CaAg₂In₅ [Immm, orthorhombic], Li_Ag center, 1 out of 6
functional: DFT-r2SCAN
mean density of states in a window of roughly ±0.4 eV centred on EF: 0.298 states/eV per atom

SrNi₄Cu₈ [I4/mmm, tetragonal]
functional: MS-B86bl
mean density of states in a window of roughly ±0.4 eV centred on EF: 0.631 states/eV per atom

BaAu₃Ga₂ [P6/mmm, hexagonal], In_Au center, 1 out of 18
functional: DFT-HSE06
mean density of states in a window of roughly ±0.4 eV centred on EF: 0.370 states/eV per atom

Nb₃Au₂ [I4/mmm, tetragonal]
functional: rev-vdW-DF2
mean density of states in a window of roughly ±0.4 eV centred on EF: 0.653 states/eV per atom

CuAu-type NbIr, Rh_Nb center, 6.25% Rh substitution
functional: DFT-HSE06
mean density of states in a window of roughly ±0.4 eV centred on EF: 0.529 states/eV per atom

CoPtNi₃Al₅ [P4mm, tetragonal]
functional: rev-vdW-DF2
mean density of states in a window of roughly ±0.4 eV centred on EF: 0.461 states/eV per atom

SrMgAgAl₂ [Imm2, orthorhombic], v_Al[0] center (5-fold site), 25-atom simulation cell
functional: DFT-r2SCAN
mean density of states in a window of roughly ±0.4 eV centred on EF: 0.486 states/eV per atom

Fe9ReGe8 [P-62m], far pair
functional: DFT-r2SCAN
mean density of states in a window of roughly ±0.4 eV centred on EF: 0.577 states/eV per atom
spin polarization near the Fermi level: -4.62 %
M_tot per cell: 39.95 μ_B
largest atomic spin magnetic moment: 2.447 μ_B

Al5BN3As3 [P3m1], C substituting for N (site 1 of 3), 1 in 12
functional: DFT-HSE06
mean density of states in a window of roughly ±0.4 eV centred on EF: 0.056 states/eV per atom

alpha-Ta2C [P-3m1], Ni substituting for Ta, 1 in 18
functional: DFT-PBEsol
mean density of states in a window of roughly ±0.4 eV centred on EF: 0.357 states/eV per atom

TaPtTe₅ [Cmcm, orthorhombic], Hᵢ[0] center, 42-atom simulation cell
functional: rVV10
mean density of states in a window of roughly ±0.4 eV centred on EF: 0.306 states/eV per atom

TiRh3 [Pm-3m], Ru substituting for Ti, 1 in 8
functional: WC
mean density of states in a window of roughly ±0.4 eV centred on EF: 0.844 states/eV per atom

Pt₂SSe₂Te [Pm, monoclinic]
functional: HSE06+D3(BJ)
mean density of states in a window of roughly ±0.4 eV centred on EF: 0.163 states/eV per atom

Sr₂PdZn [R3m, rhombohedral], Pd_Zn[0] center, 28-atom simulation cell
functional: DFT (LDA)
mean density of states in a window of roughly ±0.4 eV centred on EF: 0.540 states/eV per atom

Ti₄C₂AsSe [P6̄m2, hexagonal]
functional: DFT-PBEsol
mean density of states in a window of roughly ±0.4 eV centred on EF: 0.464 states/eV per atom

La4AsTe3 [R-3m], neutral La vacancy (next to 3 As and 3 Te), 32-atom cell
functional: DFT-r2SCAN
mean density of states in a window of roughly ±0.4 eV centred on EF: 0.511 states/eV per atom

Fe₃Si [Fm3̄m, cubic], As_Fe center (next to 4 Fe and 4 Si), 1 out of 24
functional: DFT (LDA)
mean density of states in a window of roughly ±0.4 eV centred on EF: 0.967 states/eV per atom
spin polarization near the Fermi level: 5.30 %
M_tot per cell: 36.84 μ_B
largest atomic spin magnetic moment: 2.460 μ_B

Mo₄Al₃ [I4/mmm, tetragonal], v_Mo[0] center (next to 6 Al and 8 Mo), 35-atom simulation cell
functional: DFT (LDA)
mean density of states in a window of roughly ±0.4 eV centred on EF: 0.600 states/eV per atom

HfIrGe [Pnma, orthorhombic], Irᵢ[0] center, 24-atom simulation cell
functional: DFT-PBEsol
mean density of states in a window of roughly ±0.4 eV centred on EF: 0.418 states/eV per atom

CrAu₁₂In₃ [P4/mmm, tetragonal], v_In[0] center (site 1 of 2), 32-atom simulation cell
functional: r2SCAN+rVV10
mean density of states in a window of roughly ±0.4 eV centred on EF: 0.341 states/eV per atom
spin polarization near the Fermi level: -1.56 %
largest atomic spin magnetic moment: 4.023 μ_B

Ge₇Si₅C₂ [R3m, rhombohedral], Ga_Ge center (site 7 of 7), 1 out of 21
functional: DFT-PBEsol
mean density of states in a window of roughly ±0.4 eV centred on EF: 0.122 states/eV per atom

La₈Ga₂Si [P1̄, triclinic], Gaᵢ[0] center, 33-atom simulation cell
functional: DFT (LDA)
mean density of states in a window of roughly ±0.4 eV centred on EF: 1.058 states/eV per atom

Hf₂TiSi₂ [P4/mbm, tetragonal]
functional: DFT (LDA)
mean density of states in a window of roughly ±0.4 eV centred on EF: 0.801 states/eV per atom

La₂SnGe₂ [P4/mbm, tetragonal], Pb_Sn center, 1 out of 6
functional: DFT-HSE06
mean density of states in a window of roughly ±0.4 eV centred on EF: 0.352 states/eV per atom

IrPd₃ [I4/mmm, tetragonal], Pd_Ir[0] center, 32-atom simulation cell
functional: DFT-PBEsol
mean density of states in a window of roughly ±0.4 eV centred on EF: 1.461 states/eV per atom

BaAgCuSb₂ [P4/nmm, tetragonal], v_Sb[0] center (5-fold site), 30-atom simulation cell
functional: HISS
mean density of states in a window of roughly ±0.4 eV centred on EF: 0.276 states/eV per atom

Co₇Cu [R3̄m, rhombohedral], Fe_Co center (site 4 of 4), 14.3% Fe substitution
functional: DFT-r2SCAN
mean density of states in a window of roughly ±0.4 eV centred on EF: 0.730 states/eV per atom
spin polarization near the Fermi level: -64.28 %
M_tot per cell: 13.65 μ_B
largest atomic spin magnetic moment: 2.840 μ_B

CsGaP [Immm, orthorhombic], Si_P center, 1 out of 10
functional: DFT-PBEsol
mean density of states in a window of roughly ±0.4 eV centred on EF: 0.257 states/eV per atom

Ca₂Pd₂CuGe₃ [Pm, monoclinic]
functional: DFT-PBEsol
mean density of states in a window of roughly ±0.4 eV centred on EF: 0.547 states/eV per atom

rhombohedral perovskite LaNiO₃
functional: DFT (LDA)
mean density of states in a window of roughly ±0.4 eV centred on EF: 0.484 states/eV per atom
largest atomic spin magnetic moment: 0.000 μ_B

Sc₃CoAg₂ [Cmmm, orthorhombic]
functional: DFT (LDA)
mean density of states in a window of roughly ±0.4 eV centred on EF: 0.800 states/eV per atom

Mg3Au2Zn [P4/mmm], Hg substituting for Au, 1 in 16
functional: optB88-vdW
mean density of states in a window of roughly ±0.4 eV centred on EF: 0.285 states/eV per atom